DFT results

Calculations on an O atom (bonded to 2 In and 1 Zn; 2.42 Å from the defect) at an O vacancy (charge +2; the missing O was bonded to 1 In, 1 Ga and 1 Zn; nearest metals In at 2.2 Å, Zn at 2.2 Å, Ga at 2.8 Å, Zn at 3.1 Å and In at 3.5 Å) in low-density non-crystalline InGaZnO₄ (mass density 5.24 g/cm³) with r2SCAN (remark: such values missed their lab check; a learned potential made the glass; includes a lasting rearrangement of the glass) yield a ¹⁷O C_Q of -5.23 MHz and a quadrupole asymmetry parameter η of 0.69.